First-principles data

compound, space group, method, result
YScPdPt, "F-43m, No. 216", r2SCAN meta-GGA, number of 4d electrons per yttrium atom in filled states 2.1; mean energy of the filled yttrium 4d states measured from the Fermi level -2.96 eV; number of 3d electrons per scandium atom in filled states 1.7; mean energy of the filled scandium 3d states measured from the Fermi level -2.53 eV; number of 4d electrons per palladium atom in filled states 9.3; mean energy of the filled palladium 4d states measured from the Fermi level -3.47 eV
HfPd5In4, P4/mmm, r2SCAN meta-GGA, λ at the reflectance dip 440 nm; reflectivity at the bottom of the spectral dip 38 %
C19H17NO2, "P-1, No. 2", r²SCAN+rVV10, hull distance 196 meV atom⁻¹; E_coh per atom 5.13 eV per atom; mass per unit volume 1.43 g/cm³
Na2Ga2SiS6, "Fdd2, No. 43", r2SCAN meta-GGA, "a-axis hole effective mass 0.93 m_0; m*h,∥c 1.3 m_0; mh* (∥ b) 3.0 m_0"
Y2ScPd2, P4/mbm, r2SCAN meta-GGA, unscreened intraband plasma energy 2.44 eV; lowest of the three principal unscreened plasma energies 2.00 eV; lowest plasmon energy ħω_pl 10.68 eV; plasmonic figure of merit −ε′/ε″ at 633 nm 0.36; solar absorptivity of the opaque material 41 %; visible transmittance T_vis at a film thickness of 10 nm 32 %
C15H19ClN2Pd, P-1, r²SCAN+rVV10, Vzz(Cl) 14.2 ×10²¹ V/m²; Cl-site field-gradient asymmetry parameter 0.18; Cl NQCC (absolute value) 28.0 MHz; Cl NQR frequency ν_NQR (highest line) 14.1 MHz
Rb2PtSb2, "Cmcm, No. 63", r²SCAN+rVV10, ⟨q_Bader⟩(Rb) 0.75 e; ⟨q_Bader⟩(Pt) -0.85 e; ⟨q_Bader⟩(Sb) -0.33 e
C20H18N2O8, "P-1, No. 2", r²SCAN+rVV10, hull distance 225 meV atom⁻¹; E_coh per atom 5.11 eV per atom; mass per unit volume 1.57 g/cm³